Calculated properties

Crystal; Space group; Case; Method; Result
copper; Fm3̄m; substitutional Cl-P pair (both on Cu sites), 108-site supercell, pair separation 3.65 Å, lattice-site separation 3.57 Å, 4 common host neighbors; r2SCAN; "excess relaxation volume of the pair over the two separated defects combined 0.1 Å3; maximum displacement d_max of the host atoms 0.10 Å; partial charge on chlorine from Bader analysis -0.61 e; closest Cl-Cu contact 2.55 Å; distance of the chlorine atom from its nominal lattice position 0.11 Å; partial charge on phosphorus from Bader analysis -0.60 e"
aluminum; Fm3̄m; interstitial H paired with Ru substituting for Al, 3.33 Å pair in a 108-site cell, 2 host atoms common to both first shells, H–Al coordination number 4; r2SCAN; "excess relaxation volume of the pair over the two separated defects combined -0.2 Å3; maximum displacement d_max of the host atoms 0.14 Å; partial charge on ruthenium from Bader analysis -3.20 e; closest Ru-Al contact 2.73 Å; distance of the ruthenium atom from its nominal lattice position 0.01 Å; partial charge on hydrogen from Bader analysis -1.16 e"
ruthenium; P6₃/mmc; H_i–H_i defect pair, 96-site supercell, H–H distance 2.71 Å, 2 shared host neighbors, each H coordinated by 6 Ru; r2SCAN; "excess relaxation volume of the pair over the two separated defects combined -0.1 Å3; maximum displacement d_max of the host atoms 0.06 Å; partial charge on hydrogen from Bader analysis -0.20 e; closest H-Ru contact 1.93 Å"
molybdenum; Im3̄m; defect pair of aluminum and off-center fluorine, each replacing one molybdenum atom,, 108-site supercell, pair separation 3.33 Å, lattice-site separation 2.73 Å, 1 common host neighbor, F coordinated by 5 Mo; r2SCAN; "excess relaxation volume of the pair over the two separated defects combined 0.3 Å3; maximum displacement d_max of the host atoms 0.09 Å; partial charge on aluminum from Bader analysis 0.94 e; closest Al-Mo contact 2.73 Å; distance of the aluminum atom from its nominal lattice position 0.12 Å; partial charge on fluorine from Bader analysis -0.80 e"
CuAl2; I4/mcm; Mo-O pair (Mo on Al's site and interstitial O), θ phase structure, 96-site supercell, 2.24 Å apart, sharing no host neighbours, O beside 3 Al; r2SCAN; "excess relaxation volume of the pair over the two separated defects combined 2.6 Å3; maximum displacement d_max of the host atoms 0.22 Å; partial charge on molybdenum from Bader analysis -0.30 e; closest Mo-Cu contact 2.60 Å; distance of the molybdenum atom from its nominal lattice position 0.31 Å; partial charge on oxygen from Bader analysis -1.72 e"